We ran M11 on KBC (P63/mmc) and found that its calculated band gap is 4.95 eV.

We ran DFT (PBEsol) on cubic AlN (F-43m) (-1% uniaxial strain parallel to [110]) and found that its calculated band gap is 3.10 eV. Experiment gives unstrained AlN (zincblende, F-43m) a band gap of 5.34 eV.

When CuSe (C2/m) is calculated with rVV10, the calculated band gap is 0.00 eV.

We ran PBE0 on NiAs-type MgSe (P63/mmc) and found that its calculated band gap is 4.03 eV. In experiments on MgSe (zincblende, F-43m), the band gap is 4.0 eV.

We ran HSE12s+SOC on double perovskite NaLa2TaO6 (-2.4% (010) biaxial strain, out-of-plane dimension fixed) and found that its calculated band gap is 5.97 eV.

We ran rev-vdW-DF2 on TiGeSi (Cmmm) (in the WGeSi lattice) and found that its calculated band gap is 0.00 eV.

When Mo3Rh (Fm-3m) is calculated with HSE06 hybrid DFT, the calculated band gap is 0.00 eV.

When CaAgGa2Si (Imm2) is calculated with HSE06 hybrid DFT, the calculated band gap is 0.00 eV.